Computed values

Crystal, Symmetry, Theory, Compression modulus [GPa]
Sc8As3Se4, #12, PET-OMat-S (machine-learned potential), 76
CoNi2Zn, #166, MACE-MPA-0 (machine-learned potential), 174